Calculated properties

Within r²SCAN+D3(BJ)-ATM, CaTiO3 (P4mm) (lattice parameters set to SrTiO3 values) is found to have a wavenumber of the lowest-lying optical phonon at the Brillouin zone centre (negative if imaginary) of 48.02 cm-1, an ε∞ (isotropic average) of 5.171, a n∞ (orientational average) of 2.274 and an extraordinary minus ordinary refractive index of -0.067. As measured, unstrained CaTiO3 (perovskite, Pnma) has an electronic permittivity of 6.3 and a size of the birefringence of 0.017 (at 589 nm). As measured, unstrained CaTiO3 (perovskite, optically isometric) has a refractive index of 2.38 (at 589 nm, stabilised by a few per cent calcium aluminate in solid solution).
Within PBE, Ir2Pd (I4/mmm) (-4.5% strain along the [001] axis, no transverse cell relaxation) is found to have a wavenumber of the lowest-lying optical phonon at the Brillouin zone centre (negative if imaginary) of 145.3 cm-1.
Within PET-OMat-S (machine-learned potential), Ta5P6 (P63/mcm) is found to have a wavenumber of the lowest-lying optical phonon at the Brillouin zone centre (negative if imaginary) of -34.11 cm-1.
Within PET-OMat-S (machine-learned potential), SrHF (F-43m) is found to have a wavenumber of the lowest-lying optical phonon at the Brillouin zone centre (negative if imaginary) of 205.8 cm-1.